Simulation summary

According to r²SCAN+rVV10, TiSeF8 in #2 has a calculated density of 3.27 g cm⁻³, an energy relative to competing phases of 7 meV per atom and a cohesive energy of the solid of 4.21 eV per atom.
At the DFT-r2SCAN level, Sc2MnBaS5 in #194 shows an enthalpy of formation of -1.80 eV per atom.